orthorhombic FeV₁₂Si₃ (space group No. 47) by DFT (r2SCAN) → elastic stiffness C11 327 GPa, elastic stiffness C12 128 GPa, elastic stiffness C13 127 GPa, elastic stiffness C22 356 GPa, elastic stiffness C23 113 GPa, elastic stiffness C33 360 GPa
monoclinic ZnAuAg₆Ba₂ (space group No. 12) by DFT (r2SCAN) → Ba-5d N(E_F) per eV per Ba atom 0.80, Ag-4d N(E_F) per eV per Ag atom 0.051, Au-5d N(E_F) per eV per Au atom 0.064, Zn-3d N(E_F) per eV per Zn atom 0.009
tetragonal GaRh₂Nb₂Sb (space group No. 122) by DFT (r2SCAN) → B/G ratio 2.44, longitudinal sound velocity 5.58 km/s, v_t 2.87 km/s, v_m 3.21 km/s, Θ_D 361 K, minimal lattice thermal conductivity (k_min) 0.90 W m-1 K-1
monoclinic Ba₂Sb₂Se₅ (space group No. 4) by r2SCAN+rVV10 → occupied Se 4p band centre relative to the VBM -2.21 eV